Calculated properties

pristine Ta-terminated θ-TaN (0001) surface, ordered monolayer of the thiol C10H5F17S (R-SH → RS* + ½ H2, R = 1H,1H,2H,2H-perfluorodecyl), 1-molecule cell, 3.36 molecules/nm²; rev-vdW-DF2 (remark: this kind of calculation missed its lab check; such tilts were far too large); chain tilt θ_t away from the perpendicular to the surface 34 degrees
O vacancy near the SiO2/strained-Si0.5Ge0.5(001) interface, strain set by Si, 0.9 Å into the Si0.5Ge0.5 from interface 1, total charge 0, reaction: Si-Si + H2O → Si-OH + H-Si; HSE06 + transition-state theory with a kT/h prefactor (remark: one path at one site in one model; the bonds that change differ from those named; not checked against measurements); log10 of the reverse-reaction rate per second with zero-point vibrational energy correction, 125 °C -6.0; log10 of the reverse-reaction rate per second with zero-point vibrational energy correction, 400 °C 2.0
amorphous oxide of Ga and Zn in the atomic ratio 1:1, Ga atom (bonded to 4 O; 3.80 Å from the defect) at interstitial H (charge -1; as H on metal; nearest metals Zn at 1.6 Å, Zn at 2.0 Å, Zn at 3.2 Å, Ga at 3.2 Å and Zn at 3.5 Å); r2SCAN (remark: such values missed their lab check; a learned potential made the glass; usually not the lowest form at this charge); C_Q(⁷¹Ga) -11.4 MHz; asymmetry parameter η of the electric field gradient tensor 0.65
amorphous In-Ga oxide (In:Ga = 3:1), Ga atom (with a share of the trapped electrons; neighbours O at 1.84, 1.85 and 2.01 Å; nearest metal In at 2.68 Å; 1.64 Å from the defect) at an O vacancy (charge 0; the missing O was bonded to 2 In and 1 Ga; nearest metals In at 1.6 Å, Ga at 1.6 Å, In at 2.3 Å, In at 3.2 Å and Ga at 3.5 Å); r2SCAN (remark: a learned potential made the glass); increase in s-electron count within the atomic sphere relative to the same atom without the defect 0.08